* Al(CH3O)–Cl bond-breaking step Al(CH3O)Cl* → Al(CH3O)* + Cl* on Al-terminated D023-ZrAl3(110): rev-vdW-DF2 Al-Cl bond length in the transition state (breaking bond) 3.34 Å, TS imaginary mode frequency with a frozen slab (absolute value) 47 cm^-1, net Bader charge of the adsorbate at the transition state -1.34 e, ZPVE correction to the forward barrier height -0.02 eV